With HSE, we obtain for a B_i center in GaAs a B–Ga nearest-neighbour bond length for charge +1 of 1.94 Å and a B–Ga nearest-neighbour bond length for charge -1 of 1.98 Å.